Compound & Case & Functional & Remark & Vertical distance between the outermost film cations and the electrode's surface plane [Å] & out-of-plane buckling of the electrode's atomic layer adjacent to the film [Å] & Areal charge density σ of the nearer electrode half from Bader analysis [e/nm²] & Average Bader charge of the film's outermost O atoms [e] & Maximum protrusion of film oxygen beyond the film's outermost cations [Å] \\
\hline
a shorted capacitor of polar (Pca21) Hf0.5Zr0.5O2 (111) between N-ended VN(111) electrodes & 6 cation planes thick, ordered alloy, rock-salt VN strained to fit the film, abrupt single-domain model, polarization counted from cubic fluorite, at the interface that the polarization points away from & r2SCAN+rVV10 & not checked against measurements; the electrode is strained by up to 6.9%; an electrode reconstructed & 3.39 & 0.18 & 0.82 & -1.28 & 1.12 \\
short-circuited CoSi2(001)/Hf0.5Zr0.5O2(001)/CoSi2(001) capacitor with a ferroelectric Pca2_1 film and Co-terminated electrodes & 8 cation planes thick, ordered alloy, fluorite-type CoSi2 strained to fit the film, abrupt single-domain model, polarization counted from cubic fluorite, at the interface that the polarization points away from & r2SCAN+rVV10 & not checked against measurements; the electrode is strained by up to 5.1% & 2.41 & 0.00 & 3.01 & -1.25 & 1.27 \\
short-circuited Mo(110)/Hf0.5Zr0.5O2(001)/Mo(110) capacitor with a polar Pca2_1 film & 8 cation planes thick, ordered alloy, bcc Mo strained to fit the film, abrupt single-domain model, polarization counted from cubic fluorite, with Ta in place of all the outermost cations and 1/2 O added for each outermost cation at its top interface, polarized away from the top interface, at the interface that the polarization points away from & r2SCAN+rVV10 & not checked against measurements; the film reconstructed here & 2.76 & 0.36 & 4.69 & -1.20 & 1.40 \\
tetragonal (P4mm) KNbO3(001) sandwiched between short-circuited Al(001) electrodes & 17 cation planes thick, ending in NbO2, fcc Al strained to fit the film, abrupt single-domain model, at the interface that the polarization points toward & r2SCAN+rVV10 & not checked against measurements & 2.02 & 0.00 & 5.55 & -1.41 & 0.02 \\